In2O3 (Ia-3) with Si on 1.56% of the In sites (4.8×10²⁰ cm⁻³), periodic array of neutral dopants, site beside 6 O, at the undoped r2SCAN lattice, site symmetry -3, no spin-orbit coupling by LAK on r2SCAN geometries (remark: the same calculation in HSE06 missed its lab check; another form is close in energy, and other methods may prefer it) -> increase in the optical gap ΔEg,opt (undoped host, rigid bands, equal electron density) 0.821 eV, rigid-band conductivity effective mass of the pure host at the same free-electron density 0.335 mₑ, unscreened free-carrier plasma energy from rigid filling of the undoped host's conduction bands to the same electron concentration 1.40 eV
Si3N4/GaN structure with polar interfaces, N atom (bonded to 4 Ga at 1.87 to 2.02 Å; 3.2 Å from the defect's centre; 5.9 Å into the GaN from the interface at the N face (000-1) of GaN) at an N vacancy (charge +3; 6.0 Å into the GaN from the interface at the N face (000-1) of GaN) in a stack by r2SCAN ΔSCF on HSE06 geometries (remark: atoms' shifts narrowly missed their lab check; one small model of the interface; a final state kept from drawing electrons into an empty level) -> N 1s core-level shift (CLS) referenced to the same atom in the defect-free cell 1.26 eV
Al_5 cluster on the clean TaC(100) surface, lowest form found, unreacted with the surface by r2SCAN+rVV10 (remark: this method missed its lab check; a larger cell may hold a lower, longer shape) -> −E_form per atom of the adsorbed cluster, relative to isolated adatoms (positive = stable) 0.29 eV, single-atom removal energy, referenced to an isolated adatom on the surface 0.16 eV, energy per atom relative to the bulk metal 0.10 eV, binding energy per atom relative to free atoms (positive = bound) 3.64 eV, E_3 + E_2 − EN (adsorbed clusters, N the total number of atoms) 0.12 eV
NH2/NH-terminated β-Si3N4(0001) (6.0 and 6.0 nm⁻², respectively), reaction N-Ti(NH2)2(NMe2)* + NH3 → N-Ti(NH2)3* + HNMe2 (co-reactant's ligand exchange; following N-H* + Ti(NMe2)4 → N-Ti(NMe2)3* + HNMe2 and then N-Ti(NMe2)3* + NH3 → N-Ti(NH2)(NMe2)2* + HNMe2 and then N-Ti(NH2)(NMe2)2* + NH3 → N-Ti(NH2)2(NMe2)* + HNMe2; the grafted Ti is bonded to one NH of the surface), 1.50 nm² cell by HSE06-D3(BJ)//r2SCAN+rVV10 (remark: not checked against measurements) -> binding energy of the reactant to the surface (negative if bound) -0.45 eV, E_rxn (non-interacting reactants to non-interacting products) 0.29 eV, reaction energy ΔEr before product desorption, referenced to the separated reactants 0.21 eV, ΔE_des (gaseous product) 0.08 eV